DFT results

According to B3LYP-D4/C-PCM, the first activated complex formed as HF splits the indium–antimony bond of InCl₂(H₂O)-SbH₂ (a cluster mimicking InSb) in aqueous solution (3 further explicit waters, etchant at 1 mol/L, a path on which the metal first binds the new group; at this point: In-F forms) has an In–Sb_LG distance (LG: leaving group) of 2.786 Å, an imaginary frequency magnitude of 61 cm^-1, a d(In–F) of the forming bond of 2.569 Å and an entering group–reaction centre–leaving group angle of 87 deg.

At the B3LYP-D4/C-PCM level, TS2 (aqueous In–Sb cleavage by OH⁻, In(OH)₂(H₂O)-SbH₂ cluster model of InSb) (3 further explicit waters, etchant at 1 mol/L, hydrolysis; at this point: H transfer) shows an In–Sb_LG distance (LG: leaving group) of 4.365 Å and an imaginary frequency magnitude of 1247 cm^-1.

At the B3LYP-D4/C-PCM level, the second transition state in the aqueous cleavage of the In-Sb bond of InCl2(H2O)-SbH2 (a cluster model of InSb) by H3PO4 (3 further explicit waters, etchant at 1 mol/L, a path on which the metal first binds the new group; at this point: 2 H transfers) shows an In–Sb_LG distance (LG: leaving group) of 2.762 Å and an imaginary frequency magnitude of 422 cm^-1.